First-principles data

At the r2SCAN meta-GGA level, an O atom (bonded to 1 In, 2 Ga and 1 Zn; 3.79 Å from the defect) at an O vacancy (charge +2; the missing O was bonded to 2 In and 1 Ga; nearest metals Ga at 2.1 Å, In at 2.4 Å, In at 2.8 Å, Ga at 3.5 Å and In at 3.8 Å) in melt-quenched amorphous InGaZnO₄ (quench rate 270 K/ps) (remark: not checked against measurements; a learned potential made the glass; includes a lasting rearrangement of the glass; without the cell's charged background, about 0.2 eV higher per unit of positive charge; with the core hole its sign may differ) shows an O 1s binding energy shift without final-state effects, relative to the O average in the defect-free film of 0.10 eV and an O 1s BE shift (initial state only, same atom, defective minus pristine) of -0.08 eV.
At the r2SCAN meta-GGA level, an O atom (neighbours Zn at 1.92 Å (which has 4 O), In at 2.07 Å (5 O), In at 2.10 Å (6 O), In at 2.42 Å (6 O); 1.86 Å from the defect) at an O vacancy (charge +2; the missing O was bonded to 3 In and 1 Zn; nearest metals Zn at 1.9 Å, In at 2.3 Å, In at 2.6 Å, In at 2.7 Å and In at 3.2 Å) in non-crystalline In-Zn oxide of metal composition In:Zn = 2:1 (remark: not checked against measurements; a learned potential made the glass; without the cell's charged background, about 0.2 eV higher per unit of positive charge; with the core hole its sign may differ) shows an O 1s binding energy shift without final-state effects, relative to the O average in the defect-free film of 0.71 eV and an O 1s BE shift (initial state only, same atom, defective minus pristine) of 1.38 eV.